[VASP (PBEsol with hybrid band edges)] Be-doped BAs (10^18.72 cm⁻³) grown at 900 °C with an anion share of 0.33 (remark: in holes, at the solubility limit): log10 of the doping limit in cm⁻³ = 19.22
[r2SCAN meta-GGA] LaIr2 in Fd-3m: formation energy from the elements = -0.78 eV atom⁻¹